Calculated properties

WC run on IrBaCsH6 (110) surface (space group F-43m, no. 216), d_slab = 8.8 Å finished: ionisation energy = 4.1 eV
HSE06 run on CuCs5Sb2 (11-20) surface (space group R-3m, no. 166), d_slab = 6.3 Å finished: ionisation energy = 1.7 eV
HSE06 run on SnAuLa (110) surface (space group F-43m, no. 216), d_slab = 9.7 Å finished: ionisation energy = 3.5 eV
r2SCAN run on Zn2BeS3 (010) surface (space group Imm2, no. 44), d_slab = 21.9 Å finished: ionisation energy = 6.3 eV
LDA run on Sb6STe8, neutral tellurium monovacancy (site 2 of 3) in a sheet, 30-atom host supercell (remark: doubtful) finished: ionisation energy = 5.2 eV
r2SCAN run on InSbSeTe2, 2D form (remark: doubtful) finished: ionisation energy = 5.6 eV
r²SCAN+rVV10 run on Bi2SSe2 (001) surface (space group Pnma, no. 62), d_slab = 5.8 Å finished: ionisation energy = 5.4 eV
r2SCAN run on KLiS (space group P63/mmc), (11-20) surface, 4.2 Å film finished: ionisation energy = 3.7 eV
LDA run on CsBiSTe (space group R3m), (11-20) surface, 8.7 Å film finished: ionisation energy = 4.2 eV
HLE16 run on ordered In0.4Ga0.6As0.6Sb0.4 (100) surface (space group Imm2, no. 44), d_slab = 6.3 Å finished: ionisation energy = 6.0 eV
r2SCAN run on Al2InAs3 (010) surface (space group Cc, no. 9), d_slab = 18.5 Å finished: ionisation energy = 5.4 eV
HISS run on Al3InBAs5 (11-20) surface (space group R3m, no. 160), d_slab = 3.9 Å finished: ionisation energy = 6.0 eV
r²SCAN+D3(BJ)-ATM run on ordered Hg0.75Zn0.25Te (100) surface (space group I-42m, no. 121), d_slab = 12.8 Å finished: ionisation energy = 5.4 eV
r2SCAN run on W5S7Se3, Sb substituting for S (site 3 of 7) in a sheet, 1 in 14 finished: ionisation energy = 5.5 eV
r2SCAN run on ReTl2Cl2Br4 (110) surface (space group C2/m, no. 12), d_slab = 5.7 Å (remark: not the ground state) finished: ionisation energy = 6.1 eV
EV93 run on antimony sulfide (space group P21/m, no. 11), 2D form, thickness of 2 layers finished: ionisation energy = 4.7 eV
PBEsol run on Ba4SSe3 (space group R-3m), (11-20) surface, 4.6 Å film finished: ionisation energy = 4.2 eV
HSE06 run on SnPb3S4 (010) surface (space group P21/m, no. 11), d_slab = 8.3 Å finished: ionisation energy = 5.0 eV
HSE06 run on ordered Cd0.2Hg0.6Zn0.2Te (11-20) surface (space group R3m, no. 160), d_slab = 6.8 Å finished: ionisation energy = 5.5 eV
PBEsol run on Ag2TeS (space group Cmc21), (100) surface, 6.7 Å film finished: ionisation energy = 4.8 eV
PBEsol run on PtLaAs, thin (110)-oriented layer, roughly 7 angstroms thick, using the ordered phase's crystallographic axes finished: ionisation energy = 3.6 eV
HSE06@PBE run on SiGe (space group P-6m2), (0001) surface, 12.9 Å film, hydrogen-capped finished: ionisation energy = 4.6 eV
HISS run on Ag2CaSiSe4 (100) surface (space group I222, no. 23), d_slab = 3.5 Å finished: ionisation energy = 6.7 eV
r²SCAN+D3(BJ) run on HfSn3S5Se3 (space group Pm), sheet, 1 layer finished: ionisation energy = 6.3 eV